Within DFT-PBE, Ba₂HfZrSO₅ [#74] is found to have a calculated density of 6.512 g/cm³, a mean nearest-neighbour distance of 2.303 Å, a lattice parameter a of 8.421 Å, a b of 8.450 Å, a c-axis lattice parameter of 9.409 Å and an average distance from O to its 2 nearest neighbors of 2.118 Å.